Within DFT (r2SCAN), ErPt2Ga in P63/mmc is found to have a modulus of rigidity (G) of 48 GPa and a Young's modulus E of 129 GPa.
C15 CaPt2 in Fd-3m was studied in DFT (r2SCAN), where its modulus of rigidity (G) equals 64 GPa and its Young's modulus E equals 169 GPa.
YCuSb in P63/mmc was studied in DFT (r2SCAN), where its modulus of rigidity (G) equals 53 GPa and its Young's modulus E equals 131 GPa.
LiCa4B3N6 in Im-3m was studied in r²SCAN+rVV10, where its modulus of rigidity (G) equals 54 GPa and its Young's modulus E equals 136 GPa.
K4B9C14N5 in R3 was studied in DFT (r2SCAN), where its modulus of rigidity (G) equals 60 GPa and its Young's modulus E equals 147 GPa.
Within DFT (r2SCAN), BaCaMg4N4 in P-3m1 is found to have a modulus of rigidity (G) of 70 GPa and a Young's modulus E of 170 GPa.
Within r²SCAN+rVV10, K3Au3Br8 in C2/c is found to have a modulus of rigidity (G) of 6 GPa and a Young's modulus E of 15 GPa.
nisbite (NiSb2) was studied in DFT (r2SCAN), where its modulus of rigidity (G) equals 49 GPa and its Young's modulus E equals 125 GPa.
Within DFT (r2SCAN), NiRh4Ga3 in Pmmm is found to have a modulus of rigidity (G) of 88 GPa and a Young's modulus E of 232 GPa.
Within DFT (r2SCAN), Ba6Lu6RhPd24Zn8 in Pm-3m is found to have a modulus of rigidity (G) of 35 GPa and a Young's modulus E of 91 GPa.
Within r²SCAN+rVV10, CeZnAsN in P4/nmm is found to have a modulus of rigidity (G) of 46 GPa and a Young's modulus E of 117 GPa.
AuScHf2N2 in P63/mmc was studied in DFT (LDA), where its modulus of rigidity (G) equals 109 GPa and its Young's modulus E equals 279 GPa.
Within DFT (r2SCAN), Fe4CoAs4 in I4/m is found to have a modulus of rigidity (G) of 33 GPa and a Young's modulus E of 88 GPa.
Within DFT (r2SCAN), CsSc4FeOsTe2 in P4/mmm is found to have a modulus of rigidity (G) of 27 GPa and a Young's modulus E of 67 GPa.
Within DFT (r2SCAN), Lu8Si4O19(O2) in P1 is found to have a modulus of rigidity (G) of 63 GPa and a Young's modulus E of 157 GPa.
Within r²SCAN+rVV10, CaMg4Bi2Te2 in P-3m1 is found to have a modulus of rigidity (G) of 15 GPa and a Young's modulus E of 39 GPa.